{"compound": "RuH", "space_group": "Fm-3m, no. 225", "method": "r2SCAN+SOC", "remark": "doubtful: it includes the strain energy of another functional's geometry", "formation energy from the elements [eV per atom]": 0.1}
{"compound": "Hf2ZrTiS8", "space_group": "Pm, no. 6", "system": "free-standing 2D crystal, 2L", "method": "TASK", "theoretical minimum direct band gap [eV]": 1.270}